At the SCAN level, LaYScAlO6 in R3 shows a calculated smallest direct gap of 5.093 eV.